First-principles data

With r2SCAN meta-GGA, we obtain for B substituting for Si at the Σ3 (112)[1-10] symmetric tilt grain boundary in fluorite CoSi2 (one solute atom per 1.04 nm²) (remark: not checked against measurements; may not be fully relaxed; the fracture surfaces are metastable) a Rice-Wang strengthening energy per solute atom (positive = strengthening, negative = embrittling), solute in its most stable site on either fracture surface of -0.44 eV, a Δ(2γ_int), solute at its most stable site on either fracture surface of -0.07 J/m² and a solute segregation energy to the free surface of CoSi2, substitutional bulk reference, most favourable site on either fracture surface (negative favours segregation) of -1.38 eV.
Calculations on interstitial O at the coincidence interface of B20 CoSi(001) with bcc Ta(110) (one solute atom per 1.15 nm², matched at 6:15 surface cells, rotated by 1°, Ta strained by 2.7% and -3.2%) with RPBE (remark: the same calculation in r2SCAN missed its lab check; an idealized interface, with no sites tried inside the Ta; the interface was relaxed in a higher electronic state; the host has moments that may be an artifact; the conductor would break within itself first) yield a free-surface minus interface segregation energy per solute atom (Rice-Wang, negative = embrittling), with the solute on the Ta fracture surface of -1.33 eV.
With r2SCAN meta-GGA, we obtain for Cu at the Mo(110)/TaN(0001) coincidence interface with Ta-terminated WC-type TaN (area per solute 1.05 nm², supercell with 15:14 surface cells, rotation angle 0.4°, in-plane strains in TaN of 1.4% and -0.7%) (remark: this method missed its lab check; an idealized interface, with no sites tried inside the TaN; the host has moments that may be an artifact) a free-surface minus interface segregation energy per solute atom (Rice-Wang, negative = embrittling), with the solute on the Mo fracture surface of -0.51 eV and a change in the Griffith work of interfacial separation due to the solute (solute on the Mo fracture surface) of -0.08 J/m².
Calculations on Co substituting for Al at the (211) twin boundary in θ-CuAl2 (one solute atom per 0.74 nm²) with DFT (PBEsol) (remark: not checked against measurements) yield a Rice-Wang strengthening energy per solute atom (positive = strengthening, negative = embrittling), solute in its most stable site on either fracture surface of 0.08 eV.
Calculations on substitutional Cl on the Ti site at the coherent C54 TiSi2(001)/O-terminated α-quartz SiO2(0001) interface (one solute in every 0.59 nm², 1:1 surface cells coincident, 0.1° twist, SiO2 lattice strained by -2.9% and -3.4%, axes ordered from a (shortest) to c (longest)) with r2SCAN meta-GGA (remark: this method missed its lab check; an idealized interface, with no sites tried inside the SiO2; may not be fully relaxed; the fracture surfaces are metastable; the host has moments that may be an artifact; the conductor would break within itself first; the bare oxygen-rich face may have a lower form) yield a Rice-Wang change in work of separation per solute atom, solute on the TiSi2 fracture surface (negative if embrittling) of -2.76 eV and a ΔW_sep/A, solute on the TiSi2 fracture surface of -0.75 J/m².
With r2SCAN meta-GGA, we obtain for Si-segregated Cu(111)/3C-SiC(-1-1-1) coincidence interface, C-terminated (area per solute 0.72 nm², supercell with 13:9 surface cells, rotation angle 13.9°, in-plane strains in SiC of -1.4% and -1.4%) (remark: this method missed its lab check; an idealized interface, with no sites tried inside the SiC; includes a transfer of charge that parted faces wouldn't have) a Rice-Wang change in work of separation per solute atom, solute on the SiC fracture surface (negative if embrittling) of -0.77 eV and a ΔW_sep/A, solute on the SiC fracture surface of -0.17 J/m².
With RPBE, we obtain for As substituting for Si at the coincidence interface of tetragonal WSi2(110) with Ti-terminated TiN(111) (one solute atom per 0.71 nm², matched at 4:9 surface cells, rotated by 0.2°, TiN strained by 1.2% and 0.4%) (remark: the same calculation in r2SCAN missed its lab check; an idealized interface, with no sites tried inside the TiN; the conductor would break within itself first) a Rice-Wang change in work of separation per solute atom, solute on the WSi2 fracture surface (negative if embrittling) of -0.76 eV.
With DFT (PBEsol), we obtain for N at the coincidence interface of Cu(111) with bcc Ta(110) (one solute atom per 0.78 nm², matched at 14:10 surface cells, rotated by 10.2°, Ta strained by 3.1% and -2.7%) (remark: the same calculation in r2SCAN missed its lab check; an idealized interface, with no sites tried inside the Ta; the conductor would break within itself first) a free-surface minus interface segregation energy per solute atom (Rice-Wang, negative = embrittling), with the solute on the Ta fracture surface of -0.64 eV.
Calculations on interstitial N at the metastable form of the coincidence interface of NiAl(110) with N-terminated wurtzite AlN(000-1) (area per solute 0.93 nm², supercell with 8:11 surface cells, rotation angle 12.4°, in-plane strains in AlN of 3.7% and -2.7%) with RPBE (remark: the same calculation in r2SCAN missed its lab check; an idealized interface, with no sites tried inside the AlN; the clean interface may be only metastable; the conductor would break within itself first; the fracture surfaces are metastable) yield a Rice-Wang change in work of separation per solute atom, solute on the NiAl fracture surface (negative if embrittling) of -0.57 eV.
Calculations on Sb on the Si site at the (101) twin boundary in MnP-type NiSi (A = 1.01 nm² per solute) with r2SCAN meta-GGA (remark: not checked against measurements; the fracture surfaces are metastable) yield a Rice-Wang strengthening energy per solute atom (positive = strengthening, negative = embrittling), solute in its most stable site on either fracture surface of -1.48 eV, a Δ(2γ_int), solute at its most stable site on either fracture surface of -0.23 J/m² and a solute segregation energy to the free surface of NiSi, substitutional bulk reference, most favourable site on either fracture surface (negative favours segregation) of -2.24 eV.
With DFT (PBEsol), we obtain for the C interstitial at the coincidence-lattice interface between Si-terminated CoSi2(111) and Ru(0001) (one solute atom per 0.86 nm², with Ru strained 2% and 2% to fit a 7:13 surface-cell match at 5.2° rotation) (remark: the same calculation in r2SCAN missed its lab check; an idealized interface, with no sites tried inside the Ru; the conductor would break within itself first) a Rice-Wang change in work of separation per solute atom, solute on the CoSi2 fracture surface (negative if embrittling) of 1.48 eV.
Calculations on Ta at the Σ11 (113)[1-10] symmetric tilt grain boundary in fcc Rh (one solute atom per 0.84 nm²) with RPBE (remark: only its sign in r2SCAN was checked against measurements) yield a Rice-Wang strengthening energy per solute atom (positive = strengthening, negative = embrittling), solute in its most stable site on either fracture surface of -0.06 eV.
Calculations on the As_Si substitutional defect at the Σ11 (113) symmetric [1-10]-tilt grain boundary in fluorite NiSi2 (A = 0.72 nm² per solute) with DFT (PBEsol) (remark: not checked against measurements) yield a Rice-Wang strengthening energy per solute atom (positive = strengthening, negative = embrittling), solute in its most stable site on either fracture surface of -0.88 eV.
Calculations on O at the coincidence heterointerface of Ir(111) on Si-terminated 3C-SiC(111) (area per solute 0.77 nm², supercell with 4:3 surface cells, rotation angle 30°, in-plane strains in SiC of 1.9% and 1.9%) with DFT (PBEsol) (remark: the same calculation in r2SCAN missed its lab check; an idealized interface, with no sites tried inside the SiC; the conductor would break within itself first; includes a transfer of charge that parted faces wouldn't have) yield a Rice-Wang change in work of separation per solute atom, solute on the SiC fracture surface (negative if embrittling) of -3.40 eV.
With RPBE, we obtain for S substituting for Al at the Σ5 (210)[001] symmetric tilt grain boundary in CsCl-type NiAl (one solute atom per 0.73 nm²) (remark: not checked against measurements) a Rice-Wang strengthening energy per solute atom (positive = strengthening, negative = embrittling), solute in its most stable site on either fracture surface of -1.97 eV.
Calculations on N at the Σ5 (310)[001] symmetric tilt grain boundary in bcc Mo (one solute atom per 0.78 nm²) with r2SCAN meta-GGA (remark: only its sign was checked against measurements) yield a ΔW_sep per solute atom (Rice-Wang), as-cleaved solute site, negative for embrittlement of -0.94 eV and an areal change in separation energy caused by the solute, with no solute rearrangement to other sites on the fracture surface of -0.19 J/m².
With r2SCAN meta-GGA, we obtain for interfacial Cu in the Ir(111)/Ti-TiN(111) coincidence interface (Ti-terminated TiN) (area per solute 1.02 nm², supercell with 16:13 surface cells, rotation angle 13.9°, in-plane strains in TiN of 0.8% and 0.8%) (remark: this method missed its lab check; an idealized interface, with no sites tried inside the TiN; the conductor would break within itself first) a Rice-Wang change in work of separation per solute atom, solute on the TiN fracture surface (negative if embrittling) of 0.09 eV and a ΔW_sep/A, solute on the TiN fracture surface of 0.01 J/m².
Calculations on Si segregant at the coincidence interface between Ir(111) and β-Si3N4(0001) (area per solute 1.60 nm², supercell with 25:3 surface cells, rotation angle 30°, in-plane strains in Si3N4 of 3.2% and 3.2%) with r2SCAN meta-GGA (remark: this method missed its lab check; an idealized interface, with no sites tried inside the Si3N4) yield a free-surface minus interface segregation energy per solute atom (Rice-Wang, negative = embrittling), with the solute on the Ir fracture surface of 0.25 eV and a change in the Griffith work of interfacial separation due to the solute (solute on the Ir fracture surface) of 0.03 J/m².
With RPBE, we obtain for interstitial F at the (011) twin boundary in C54 TiSi2 (one solute atom per 1.13 nm², with a the shortest axis and c the longest) (remark: not checked against measurements; the fracture surfaces are metastable) a Rice-Wang strengthening energy per solute atom (positive = strengthening, negative = embrittling), solute in its most stable site on either fracture surface of -3.63 eV.
With RPBE, we obtain for H at the Mo(110)/Ti(0001) coincidence interface (one solute atom per 1.05 nm², with Ti strained 1.4% and -0.6% to fit a 15:14 surface-cell match at 0.4° rotation) (remark: the same calculation in r2SCAN missed its lab check; an idealized interface, with no sites tried inside the Ti; the partner has distorted; the host has moments that may be an artifact) a free-surface minus interface segregation energy per solute atom (Rice-Wang, negative = embrittling), with the solute on the Mo fracture surface of -0.10 eV.
With r2SCAN meta-GGA, we obtain for C11b WSi2 with As substituted on Si sites at the (114)[1-10] symmetric tilt grain boundary (A = 0.82 nm² per solute) (remark: not checked against measurements) a Rice-Wang strengthening energy per solute atom (positive = strengthening, negative = embrittling), solute in its most stable site on either fracture surface of -1.38 eV, a Δ(2γ_int), solute at its most stable site on either fracture surface of -0.27 J/m² and a solute segregation energy to the free surface of WSi2, substitutional bulk reference, most favourable site on either fracture surface (negative favours segregation) of -2.07 eV.
With DFT (PBEsol), we obtain for In segregant at the Al-terminated Mo(110)/α-Al2O3(0001) coincidence interface (area per solute 0.77 nm², supercell with 11:4 surface cells, rotation angle 7.1°, in-plane strains in Al2O3 of 2.4% and -3.9%) (remark: the same calculation in r2SCAN missed its lab check; an idealized interface, with no sites tried inside the Al2O3; the cell's two interfaces act on each other across the thin layer) a free-surface minus interface segregation energy per solute atom (Rice-Wang, negative = embrittling), with the solute on the Mo fracture surface of -1.73 eV.
With DFT (PBEsol), we obtain for Cu impurity at the Σ9 (221)[1-10] symmetric tilt grain boundary in face-centered cubic Al (A = 0.96 nm² per solute) (remark: only its sign in r2SCAN was checked against measurements) a ΔW_sep per solute atom (Rice-Wang), as-cleaved solute site, negative for embrittlement of 0.58 eV.
With DFT (PBEsol), we obtain for Cl segregant at the coincidence interface between Cu(111) and β-Si3N4(0001) (area per solute 0.50 nm², supercell with 9:1 surface cells, rotation angle 0°, in-plane strains in Si3N4 of -0.3% and -0.3%) (remark: the same calculation in r2SCAN missed its lab check; an idealized interface, with no sites tried inside the Si3N4; the conductor would break within itself first; the fracture surfaces are metastable) a free-surface minus interface segregation energy per solute atom (Rice-Wang, negative = embrittling), with the solute on the Cu fracture surface of -2.83 eV.